DFT results

InGaZnO₄ (amorphous, quench rate = 270 K/ps), O atom (of a hydroxyl; neighbours Ga at 1.91 Å (which has 3 O), In at 2.31 Å (6 O), In at 2.44 Å (5 O); H at 1.016 Å; 1.02 Å from the defect) at interstitial H (charge -1; as a hydroxyl; nearest metals Ga at 2.3 Å, Ga at 2.6 Å, In at 2.9 Å, Ga at 2.9 Å and Zn at 3.0 Å) by r2SCAN ΔSCF (remark: a learned potential made the glass; metals trap two of the electrons, and in HSE06 such forms are almost never as stable as charge +1; includes a lasting rearrangement of the glass; without the cell's charged background, about 0.2 eV higher per unit of positive charge) → EB(O 1s) − ⟨EB(O 1s, defect-free film)⟩ 1.00 eV